We ran r2SCAN+rVV10, with faces that a learned potential relaxed and DFT didn't on the cadmium rhodium oxide CdRh2O4 [#227] and found that its formation energy of a 5 nm nanoparticle from MLIP-relaxed slabs (no DFT relaxation) is -0.888 eV per atom. We ran r2SCAN, with faces that a learned potential relaxed and DFT didn't on the hafnium iron silicide Hf3Fe2Si3 [#63] and found that its formation energy of a 5 nm nanoparticle from MLIP-relaxed slabs (no DFT relaxation) is -0.410 eV per atom. When celestine (strontium sulphate) is calculated with r2SCAN, with faces that a learned potential relaxed and DFT didn't, the formation energy of a 5 nm nanoparticle from MLIP-relaxed slabs (no DFT relaxation) is -2.362 eV per atom. We ran r2SCAN+rVV10, with faces that a learned potential relaxed and DFT didn't on the barium yttrium oxide Ba3Y2O6 [#139] and found that its formation energy of a 5 nm nanoparticle from MLIP-relaxed slabs (no DFT relaxation) is -3.172 eV per atom. When ethanedinitrile [#61] is calculated with r2SCAN, with faces that a learned potential relaxed and DFT didn't, the formation energy of a 5 nm nanoparticle from MLIP-relaxed slabs (no DFT relaxation) is 0.742 eV per atom. When the cadmium beryllium sulfide Cd3BeS4 [#31] is calculated with r2SCAN+rVV10, with faces that a learned potential relaxed and DFT didn't, the formation energy of a 5 nm nanoparticle from MLIP-relaxed slabs (no DFT relaxation) is -0.763 eV per atom. When the lanthanum nickel oxide La15Ni8O32 [#8] is calculated with r2SCAN, with faces that a learned potential relaxed and DFT didn't, the formation energy of a 5 nm nanoparticle from MLIP-relaxed slabs (no DFT relaxation) is -2.745 eV per atom. We ran r2SCAN+D4, with faces that a learned potential relaxed and DFT didn't on bismuth monotelluride [#164] and found that its formation energy of a 5 nm nanoparticle from MLIP-relaxed slabs (no DFT relaxation) is -0.123 eV per atom. We ran r2SCAN+rVV10, with faces that a learned potential relaxed and DFT didn't on the zinc aluminum selenide Zn3Al2Se6 [#146] and found that its formation energy of a 5 nm nanoparticle from MLIP-relaxed slabs (no DFT relaxation) is -0.773 eV per atom. When the magnesium zinc sulfide MgZn3S4 [#215] (face: (1 1 1)) is calculated with r2SCAN+rVV10, with faces that a learned potential relaxed and DFT didn't, the formation energy of a 5 nm nanoparticle from MLIP-relaxed slabs (no DFT relaxation) is -1.014 eV per atom. When the yttrium indium selenide Y5InSe4 [#87] (face: (0 0 1)) is calculated with r2SCAN+rVV10, with faces that a learned potential relaxed and DFT didn't, the formation energy of a 5 nm nanoparticle from MLIP-relaxed slabs (no DFT relaxation) is -1.592 eV per atom. When the calcium manganese oxide CaMn8O16 [#7] is calculated with r2SCAN+U, with faces that a learned potential relaxed and DFT didn't, the formation energy of a 5 nm nanoparticle from MLIP-relaxed slabs (no DFT relaxation) is -1.922 eV per atom. When Ge2SiO6 [#72] (face: (1 1 -1)) is calculated with r2SCAN, with faces that a learned potential relaxed and DFT didn't, the formation energy of a 5 nm nanoparticle from MLIP-relaxed slabs (no DFT relaxation) is -1.951 eV per atom. When Sc3AlO6 [R-3] is calculated with r2SCAN, with faces that a learned potential relaxed and DFT didn't, the formation energy of a 5 nm nanoparticle from MLIP-relaxed slabs (no DFT relaxation) is -3.570 eV per atom. We ran r2SCAN, with faces that a learned potential relaxed and DFT didn't on D022 Pd3V [#139] and found that its formation energy of a 5 nm nanoparticle from MLIP-relaxed slabs (no DFT relaxation) is -0.012 eV per atom. We ran r2SCAN+rVV10, with faces that a learned potential relaxed and DFT didn't on the vanadium chromium carbide VCr2C2 [#63] and found that its formation energy of a 5 nm nanoparticle from MLIP-relaxed slabs (no DFT relaxation) is 0.026 eV per atom. When the scandium zinc sulfide Sc4ZnS2 [#63] is calculated with r2SCAN, with faces that a learned potential relaxed and DFT didn't, the formation energy of a 5 nm nanoparticle from MLIP-relaxed slabs (no DFT relaxation) is -1.136 eV per atom. When the magnesium iron gallium oxide MgFeGaO4 [#91] is calculated with r2SCAN, with faces that a learned potential relaxed and DFT didn't, the formation energy of a 5 nm nanoparticle from MLIP-relaxed slabs (no DFT relaxation) is -2.066 eV per atom. When Y4AlN3 [P63/mmc] (face: (0 0 1)) is calculated with r2SCAN, with faces that a learned potential relaxed and DFT didn't, the formation energy of a 5 nm nanoparticle from MLIP-relaxed slabs (no DFT relaxation) is -1.286 eV per atom. When the magnesium zinc selenide MgZn3Se4 [#121] (face: (1 0 0)) is calculated with r2SCAN+rVV10, with faces that a learned potential relaxed and DFT didn't, the formation energy of a 5 nm nanoparticle from MLIP-relaxed slabs (no DFT relaxation) is -0.863 eV per atom. We ran r2SCAN, with faces that a learned potential relaxed and DFT didn't on the scandium ruthenium silicide Sc2Ru3Si4 [#15] (face: (0 0 1)) and found that its formation energy of a 5 nm nanoparticle from MLIP-relaxed slabs (no DFT relaxation) is -0.661 eV per atom. We ran r2SCAN, with faces that a learned potential relaxed and DFT didn't on the Ta-Tc compound TaTc [#221] and found that its formation energy of a 5 nm nanoparticle from MLIP-relaxed slabs (no DFT relaxation) is -0.102 eV per atom. We ran r2SCAN, with faces that a learned potential relaxed and DFT didn't on ScPd12B6 [Cmc21] and found that its formation energy of a 5 nm nanoparticle from MLIP-relaxed slabs (no DFT relaxation) is -0.078 eV per atom. We ran r2SCAN+rVV10, with faces that a learned potential relaxed and DFT didn't on stannite-type HgCu2SiTe4 (face: (0 0 1)) and found that its formation energy of a 5 nm nanoparticle from MLIP-relaxed slabs (no DFT relaxation) is -0.021 eV per atom.